formula, space group, system, theory, remark, result
baddeleyite (ZrO2), -, Hf_{Zr}-Sc_{Zr} pair, HSE06, -, total magnetization for charge state q = +2 3 μ_B; total magnetization for charge state q = 0 1 μ_B; total magnetization for charge state q = -1 0 μ_B
NaSr3NbO6, R-3c, "(01-12) surface, ending in half a plane of NaSr over O", r2SCAN, -, half the trace of the surface stress tensor (tensile positive) 0.3 N/m
cubic GaAs, -, "Zn_{Ga}, growth conditions giving the lowest defect formation energy", r2SCAN with HSE06 band edges, -, "defect formation energy ΔHD,q (q = 0, EF = EV) 0.50 eV; defect formation energy ΔHD,q (q = -1, EF = EV) 0.53 eV"
CaIrZn2, Cmcm, "(001) surface, ending in Zn over CaIr", r2SCAN, -, half the trace of the surface stress tensor (tensile positive) 0.9 N/m
AgCSO3F3, R-3, "(11-20) slab, top layer half a plane of Ag2C2S2, then F, from the bulk band edges", r2SCAN+rVV10, -, electron affinity χ 3.38 eV
wurtzite GaN, -, Mn_{Ga}-Li_{i} pair, HSE06, shallow levels aren't counted, highest stable charge state q_max 2 e; most negative thermodynamically stable charge state 0 e
Cu2Sb-type MnAlGe, P4/nmm, "(100) slab, top layer MnAlGe, then MnAlGe", r2SCAN, -, surface energy per unit area 1.30 J m⁻²
Cs3InP2, P-1, "(001) slab, top layer Cs, then Cs and P, from the bulk band edges", r2SCAN+rVV10, -, electron affinity χ 0.87 eV
CaTiTeO6, P312, "(11-20) slab, top layer 2 O, then O", r2SCAN, -, E − E_VBM of occupied surface states 0.38 eV; half the trace of the surface stress tensor (tensile positive) 0.9 N/m
monoclinic HfO2, P2_1/c, S_{O}-Ta_{Hf} pair, PBE0, a level of S_O–Ta_Hf may be missing, E(+1/+3) - E_VBM 2.12 eV; E(0/+1) - E_VBM 4.70 eV; E(−1/0) - E_VBM 5.29 eV
anti-NiAs-type RhB, -, "(0001) slab, top layer half a plane of B, then Rh", r2SCAN, -, half the trace of the surface stress tensor (tensile positive) 4.4 N/m
B1 SrO, -, Gd_{Sr}, HSE06, 4f levels left out, E(0/+1) - E_VBM 4.77 eV; E_CBM - E(0/+1) 0.02 eV
FeSe2, Pa-3, "As on Se's site, in the growth that favours it most", r2SCAN with HSE06 band edges, -, "defect formation energy ΔHD,q (q = 0, EF = EV) 0.83 eV; defect formation energy ΔHD,q (q = -1, EF = EV) 2.31 eV"
Ta2O3(TeO3)2, P21/c, "Te on Ta's site, site 4e at 0.37 0.0 0.6", HSE06, -, E(−1/+1) - E_VBM 2.74 eV; E_CBM - E(−1/+1) 1.93 eV
La2Ag2O2TeSe, P4mm, V_{Ag}, HSE06, further charges may be stable, E(−1/0) - E_VBM 0.03 eV; E_CBM - E(−1/0) 2.02 eV
V2O3(SeO3)2, P2_1/c, "Mo_{V}, Wyck. 4e, frac. coords [0.04, 0.17, 0.43]", r2SCAN+rVV10 with HSE06 band edges, -, E(0/+1) - E_VBM 2.44 eV; E_CBM - E(0/+1) 0.87 eV